Computed values

Zn₃S₂Te (P3m1), under biaxial strain of +2% in the (0001) plane, other dimensions fixed by DFT (LDA) => E(ε) − E(0) 8.006 meV per atom, half-trace of the in-plane stress tensor (compression negative) 3.084 GPa
Ga₂InAs₃ (I-4m2), under biaxial strain of -1.2% in the (001) plane by PET-OMAD-S (machine-learned potential) => E(ε) − E(0) 1.922 meV per atom, half-trace of the in-plane stress tensor (compression negative) -1.046 GPa
Pb₂AsTaO₆ (Amm2), +2% axial strain in the [001] direction by DFT-PBEsol => E(ε) − E(0) 0.773 meV per atom, tension-positive uniaxial stress 1.130 GPa
BaCl₂ (Pnma), under biaxial strain of -2.25% in the (100) plane by MACE-MPA-0 (machine-learned potential) => E(ε) − E(0) 4.907 meV per atom, half-trace of the in-plane stress tensor (compression negative) -1.180 GPa
enargite Cu₃AsS₄, under biaxial strain of +0.8% in the (001) plane by DFT-PBE => E(ε) − E(0) 0.981 meV per atom, half-trace of the in-plane stress tensor (compression negative) 1.163 GPa
CaF2-type NiSi₂, -2% axial strain in the [001] direction by PET-OMAD-S (machine-learned potential) => E(ε) − E(0) 2.049 meV per atom, tension-positive uniaxial stress -2.539 GPa
Zn2Hg2S3Se (Pmm2), +1.6% uniaxial strain along [100] by DFT-PBE => E(ε) − E(0) 1.101 meV per atom, tension-positive uniaxial stress 0.930 GPa
Y3In5N8 (Cmm2), -2.4% biaxial strain in the (001) plane by PET-OMAD-S (machine-learned potential) => E(ε) − E(0) 16.26 meV per atom, half-trace of the in-plane stress tensor (compression negative) -8.427 GPa
TaAlCa₂O₆ (I4/m), uniaxially strained by -3% along [100], zero transverse strain by SevenNet-l3i5 (machine-learned potential) => E(ε) − E(0) 9.180 meV per atom, tension-positive uniaxial stress -8.673 GPa
TiLi₂O₃ (C2/c), under biaxial strain of -2.4% in the (001) plane, other dimensions fixed by CHGNet 0.3.0 (machine-learned potential) => E(ε) − E(0) 8.018 meV per atom, half-trace of the in-plane stress tensor (compression negative) -6.327 GPa
WTe₂, 2D sheet, strained +1% along both in-plane axes by DFT-PBE => E(ε) − E(0) 2.553 meV per atom, mean normal membrane stress (tension positive) 1.061 N/m
Ni₆CoMn (C2/m), under biaxial strain of -0.5% in the (001) plane by MACE-MPA-0 (machine-learned potential) => E(ε) − E(0) 0.555 meV per atom, half-trace of the in-plane stress tensor (compression negative) -1.595 GPa
L12 Pd₃Fe, under biaxial strain of +2.4% in the (110) plane by MEAM (force field) => E(ε) − E(0) 11.87 meV per atom, half-trace of the in-plane stress tensor (compression negative) 5.487 GPa
Al₃Ga₂P₃As₂ (Cm), under biaxial strain of -4.5% in the (100) plane by DFT-PBE => E(ε) − E(0) 46.06 meV per atom, half-trace of the in-plane stress tensor (compression negative) -7.724 GPa
Al₂PAs (P-4m2), under biaxial strain of +2.4% in the (001) plane by optB86b-vdW => E(ε) − E(0) 8.535 meV per atom, half-trace of the in-plane stress tensor (compression negative) 2.580 GPa
NbTaO₅ (P2/m), under biaxial strain of -1.2% in the (001) plane by PET-MAD-S 1.6 (machine-learned potential) => E(ε) − E(0) 0.916 meV per atom, half-trace of the in-plane stress tensor (compression negative) -0.621 GPa